orthorhombic HfSb in Cmcm was studied in rev-vdW-DF2, where its magnetization M equals 0.0 μ_B/atom. Within r2SCAN, the (20-21) surface of CrAs in P63/mmc is found to have a workfunction of 4.8 eV. rhombohedral Na₂Sr₂Cd₁₅ in R3̄m was studied in r2SCAN, where its ΔHf equals -0.2 eV/atom. Within HSEsol, Ca2Ti3O8 in C2/m is found to have a ΔHf of -3.4 eV/atom. orthorhombic YPt₄ in Imma (gap: HSE06, wavelength: 193, period: 100, width: 30, height: 150) was studied in Meep, on PBEsol, where its wire grid polarizer contrast ratio at 193 nm equals 18.7 dB and its transmission of the wire grid at 193 nm equals 30 %. Within r2SCAN, orthorhombic ZrTi₃N₄ in Cmmm is found to have a cell volume per atom of 10 Å³ per atom. 2H-SnS₂ in P3̄m1 was studied in PBEsol, with HSE06's band energies, where its percentage of n-type resistivity due to acoustic-phonon scattering, rounded to the nearest 5% equals 15 %, its momentum relaxation time τm of electrons equals 14 fs, its μe (best axis, full e–ph matrix elements) equals 65 cm²/(V s), its magnitude of the Seebeck coefficient at an electron concentration of 10¹⁸ cm⁻³ in that model equals 510 μV K⁻¹, its electron density-of-states effective mass (HSE06) equals 1.75 mₑ and its electron mobility perpendicular to the c axis equals 65 cm²/(V s). tetragonal MnIr₈ in I4/mmm was studied in r2SCAN, where its resistivity–MFP product equals 8.2 10⁻¹⁶ Ω m², its minimum ρλ over the transport axes equals 7.5 10⁻¹⁶ Ω m², its ρ0λ along the worst transport axis equals 8.6 10⁻¹⁶ Ω m² and its net transport spin polarization along the majority-spin direction equals -2 %. Within r²SCAN+rVV10, orthorhombic YGaS₃ in Cmc2₁ is found to have a calculated density of 3.51 g/cm3 and an E_coh per atom of 4.90 eV/atom. tetragonal Li₂SrGeS₄ in I4̄2m was studied in r2SCAN, where its modulus of rigidity equals 26 GPa and its elastic modulus equals 64 GPa. Within DD-RSH-CAM with spin-orbit coupling, Mg5(AsO4)3F in P63/m is found to have a computed Eg of 8.1 eV. Within r2SCAN, tetragonal Nb₃P in I4̄ is found to have a phonon-limited resistivity at room temperature along the most conductive direction (r2SCAN, with any spin-orbit correction) of 232.31 μΩ·cm. ZrAuIn in F-43m was studied in r2SCAN, where its lattice thermal conductivity along the a axis at room temperature from the Boltzmann transport equation with r2SCAN equals 12.75 W m⁻¹ K⁻¹, its lattice contribution to the thermal conductivity along b at room temperature (Boltzmann transport, r2SCAN meta-GGA) equals 12.75 W m⁻¹ K⁻¹, its lattice contribution to the c-axis thermal conductivity at room temperature from Boltzmann transport theory at the r2SCAN level equals 12.75 W m⁻¹ K⁻¹, its MFP below which phonons contribute 50% of κ_lat at room temperature (r²SCAN, BTE) equals 73.0 nm, its directionally averaged lattice thermal conductivity κl at room temperature for a monoisotopic composition (Peierls–Boltzmann equation, r2SCAN) equals 12.86 W m⁻¹ K⁻¹ and its relative weight of four-phonon processes in the scattering of heat-conducting phonons at room temperature (r2SCAN Boltzmann transport) equals 6.0 %. Within r2SCAN, the (010) surface of Ti3CO2 in Fddd is found to have a surface energy γ of 1.5 J/m². Within AMSET without the carriers' screening of phonons (r²SCAN's bands fitted to HSE06's, with spin-orbit coupling), orthorhombic Al₄SiC₄ in Pnma (temperature: 900, bands: hse06, carriers: holes, doping: 19) is found to have an AMSET hole drift mobility at T = 900 K of 3 cm²/(V s), a hole drift mobility along the second-best axis at T = 900 K from AMSET of 2 cm²/(V s), a fraction of hole scattering due to polar phonons in the pure crystal at 900 K of 90 %, a Fröhlich scattering rate for holes in the pristine material at 900 K of 282.3 per ps, a hole mobility at p = 10¹⁹ cm⁻³ and 900 K (AMSET) of 3 cm²/(V s) and an AMSET electrical conductivity at 900 K for a hole concentration of 10¹⁹ cm⁻³ of 5 S/cm. Within Eliashberg theory (on r²SCAN's linear response, with PBEsol's spin-orbit correction), tetragonal TaW₇ in P4/mmm is found to have a γ (r2SCAN, with SOC correction if any) of 6.91 mJ/(mol K²), a Tc (anisotropic Eliashberg, r2SCAN, any SOC correction included) of 0.0 K, an electron-phonon coupling strength of 0.18, a superconducting transition temperature from isotropic Eliashberg theory of 0.0 K, an electron–phonon coupling constant times mean square phonon energy (r2SCAN, including any spin–orbit correction) of 74 meV² and an ω_log (r2SCAN, with any SOC correction) of 18.8 meV. Within r²SCAN+U, NaCrO(AsO4) in C2/c is found to have a cell volume per atom of 11 Å³ per atom. When Zr5Al3 (phase not stated) is measured, the work function is 3 eV (1550 K, approximate). the (210) tetragonal Zr₅Al₃ surface in I4/mcm was studied in r2SCAN, where its workfunction equals 4.0 eV. Within Boltzmann equation in r²SCAN, cubic PbSe₂ in Fd3̄m (remark: without scattering by electrons) is found to have a lattice thermal conductivity anisotropy ratio κ_max/κ_min at room temperature (BTE, r2SCAN) of 1.00, a worst-direction phonon thermal conductivity kph at room temperature (Boltzmann transport, r2SCAN) of 1.22 W m⁻¹ K⁻¹ and an average κL (r2SCAN, 300 K) of 1.22 W m⁻¹ K⁻¹. Within AMSET without the carriers' screening of phonons (r²SCAN's bands fitted to HSE06's, with spin-orbit coupling), Hg2GeSiP4 in I-4 is found to have a fraction of hole scattering due to polar phonons in the pure crystal at 900 K of 92 %, a thermoelectric power factor (PF) anisotropy ratio, best/worst axis, with hole doping optimized for the best axis (AMSET, T = 900 K) of 1.0, a maximum p-type power factor along the best axis at 900 K from AMSET of 37.7 μW/(cm K²), an AMSET electrical conductivity at 900 K for a hole concentration of 10¹⁹ cm⁻³ of 40 S/cm and a hole mobility at p = 10¹⁹ cm⁻³ and 900 K (AMSET) of 25 cm²/(V s). tetragonal VMo₅B₄ in P4/m was studied in r2SCAN, where its calculated density equals 8.61 g/cm3, its decomposition energy (negative if stable) equals 13 meV atom⁻¹, its E_coh per atom equals 6.27 eV/atom and its DOS at the Fermi level equals 0.44 per eV per atom. orthorhombic Ba₂PdGe₃ in Fmmm was studied in r2SCAN, where its ΔHf equals -0.7 eV/atom. hexagonal Ti₂Co₁₂P₇ in P6̄ was studied in r²SCAN+DMFT at 600 K with a fixed double counting, paramagnetic, with an assumed rate for phonons, where its dc resistivity ρ at T = 600 K (DMFT) equals 225 μΩ·cm and its DMFT Seebeck coefficient at 600 K equals -1.4 μV K⁻¹. The (010) surface of LaCu2In2 in C2/m was studied in PBEsol, where its surface energy γ equals 1.2 J/m². the (0001) hexagonal ScHf₃Zr₂ surface in P6̄2m was studied in r2SCAN, where its surface energy γ equals 1.8 J/m². Within HSE06, tetragonal Ba₅OS₄ in I4 is found to have a computed Eg of 3.2 eV. orthorhombic CaRu₂C₂ in Fddd (temperature: 1600) was studied in PET-MAD corrected by r²SCAN, by classical dynamics, where its average linear CTE (300–1600 K, MD with a DFT-corrected MLIP) equals 8.7 ppm/°C. the (101) triclinic Cu₂ZnSiSe₂S₂ surface in P1 was studied in r2SCAN, where its surface energy γ equals 0.5 J/m². Within r2SCAN, the (001) surface of Mg2CdIn5 in Pbam is found to have a surface energy γ of 0.5 J/m². Experiment gives CaMg3(CO3)4 (R32) a density of 2.875 g/cm³ (huntite, X-ray density from cell). Within r2SCAN, huntite (CaMg₃(CO₃)₄) is found to have a calculated density of 2.89 g/cm3, a decomposition energy (negative if stable) of 5 meV atom⁻¹ and an E_coh per atom of 5.85 eV/atom. Mn5O8 in C2/m (temperature: 780) was studied in HSE06, where its Γ_4ph/Γ_total of heat-carrying modes (780 K, BTE, HSE06) equals 13.9 % and its phonon MFP at 50% of cumulative κL at 780 K from the HSE06 Boltzmann transport equation equals 14.6 nm. Within r2SCAN, MnV2TeO7 in P-1 is found to have a magnetization M of 0.6 μ_B/atom.